Simulation summary

electron-induced dipolar dissociation of gaseous SbH2(NCO) into H⁻ and SbH(NCO)⁺
functional: r2SCAN-D4//ωB97X-D3(BJ)
remark: not checked against measurements
thermodynamic energy threshold E_thr at 0 K: 10.27 eV

gas-phase reaction e + BCl2(PH3) → PH3⁺ + BCl2 + 2e
functional: ωB97M-V//ωB97X-D3(BJ)
remark: not checked against measurements
thermodynamic energy threshold E_thr at 0 K: 10.68 eV

gas-phase dissociative electron attachment e⁻ + Rh(Me-amd)(C2H4) → Rh(C2H4) + Me-amd⁻, Me-amd: N,N'-dimethylacetamidinato
functional: PBE0-D3(BJ)//ωB97X-D3(BJ)
remark: not checked against measurements
thermodynamic energy threshold E_thr at 0 K: 1.45 eV

Cr⁺ production in the gas phase through e⁻ + CrH → Cr⁺ + H + 2e⁻
functional: B2GP-PLYP-D3(BJ)//ωB97X-D3(BJ)
remark: not checked against measurements
thermodynamic energy threshold E_thr at 0 K: 8.89 eV

the gas-phase dissociative ionization e⁻ + CoCp(PH3) → Co(PH3) + Cp⁺ + 2 e⁻
functional: r2SCAN-D4//ωB97X-D3(BJ)
remark: not checked against measurements; a ground state's spin is unsure
thermodynamic energy threshold E_thr at 0 K: 12.14 eV

the gas-phase dissociative electron attachment e⁻ + PtCl → Pt⁻ + Cl
functional: B2GP-PLYP-D3(BJ)//ωB97X-D3(BJ)
remark: not checked against measurements
thermodynamic energy threshold E_thr at 0 K: 1.28 eV

gas-phase dissociative ionization e⁻ + IrMe2 → IrMe⁺ + CH3 + 2 e⁻
functional: B2GP-PLYP-D3(BJ)//ωB97X-D3(BJ)
remark: not checked against measurements
thermodynamic energy threshold E_thr at 0 K: 10.97 eV

gas-phase dissociative electron attachment e⁻ + InMe2Cl → InMeCl⁻ + CH3
functional: CCSD(T)//ωB97X-D3(BJ)
remark: not checked against measurements
thermodynamic energy threshold E_thr at 0 K: 0.51 eV

gas-phase dissociative electron attachment e⁻ + SnCl(OEt) → SnCl⁻ + OEt
functional: r2SCAN-D4//ωB97X-D3(BJ)
remark: not checked against measurements; a structure keeps a stray imaginary mode
thermodynamic energy threshold E_thr at 0 K: 1.84 eV

gas-phase dissociative electron attachment e⁻ + AlCl3(NHMe2) → AlCl2(NHMe2) + Cl⁻
functional: CCSD(T)//ωB97X-D3(BJ)
remark: not checked against measurements
thermodynamic energy threshold E_thr at 0 K: 1.88 eV

gas-phase EI fragmentation MoF3Cl3 + e⁻ → [MoF2Cl3]⁺ + F + 2e⁻
functional: B2GP-PLYP-D3(BJ)//ωB97X-D3(BJ)
remark: not checked against measurements
thermodynamic energy threshold E_thr at 0 K: 12.30 eV

gas-phase negative ion formation via e⁻ + TaClBr2 → TaBr2 + Cl⁻
functional: ωB97M-V//ωB97X-D3(BJ)
remark: not checked against measurements; a ground state's spin is unsure
thermodynamic energy threshold E_thr at 0 K: 1.22 eV

gas-phase reaction e + In(SH)2 → SH⁺ + In(SH) + 2e
functional: ωB97M-V//ωB97X-D3(BJ)
remark: not checked against measurements
thermodynamic energy threshold E_thr at 0 K: 11.79 eV

gas-phase EI fragmentation RhCl2Br + e⁻ → [RhClBr]⁺ + Cl + 2e⁻
functional: PBE0-D3(BJ)//ωB97X-D3(BJ)
remark: not checked against measurements; a ground state's spin is unsure
thermodynamic energy threshold E_thr at 0 K: 11.89 eV

gas-phase negative ion formation via e⁻ + CaF2 → CaF + F⁻
functional: ωB97M-V//ωB97X-D3(BJ)
remark: not checked against measurements
thermodynamic energy threshold E_thr at 0 K: 2.71 eV

dissociative ionization of gaseous CHF2 into CF2 + H⁺ + 2 e⁻ by electron impact
functional: ωB97M-V//ωB97X-D3(BJ)
remark: not checked against measurements
thermodynamic energy threshold E_thr at 0 K: 16.07 eV